We ran r2SCAN+rVV10 on CHF3 adsorbed on bare β-Si3N4(0001) (coverage 0.67 per nm², intact) (remark: the surface is metastable, as it has a lower form; at best metastable, as a reacted form is lower in r2SCAN+rVV10) and found that its shortest bond length between an F atom of the adsorbate and an Si atom of the surface is 1.80 Å, its largest C-F bond length change, adsorbed minus free molecule is 0.230 Å and its largest C-H bond length change, adsorbed minus free molecule is -0.005 Å.
We ran HSE06+rVV10 on r2SCAN+rVV10 geometries on one Ni atom on a free-standing 1H-MoTe2 sheet with an isolated Mo vacancy (remark: not checked against measurements; assumes that the spin changes freely) and found that its E_b for penetration through the sheet, from the most stable site is 0.24 eV.
We ran RPBE on a 3-atom Rh cluster on Mo(110) (lowest form found, unreacted with the surface) (remark: the same calculation in r2SCAN+rVV10 missed its lab check) and found that its energy gain per atom on clustering of isolated adatoms (positive if clustering is favourable) is 0.05 eV, its reaction energy for cluster(N) → cluster(N−1) + isolated adatom, all adsorbed is 0.14 eV, its E/atom above the bulk metal is -0.51 eV and its binding energy per atom relative to free atoms (positive = bound) is 5.49 eV.
When an O atom (bonded to 3 Al at 1.78 to 1.91 Å; 5.5 Å into the amorphous Al2O3 from the interface) in a stack of amorphous HfO2/amorphous Al2O3 heterostructure is calculated with HSE06 ΔSCF (remark: atoms' shifts narrowly missed their lab check; one small model of the interface; the band offset between the layers probably has the wrong sign), the core-level shift (CLS) of O 1s from its mean binding energy at interior sites of the amorphous HfO2 is 0.87 eV.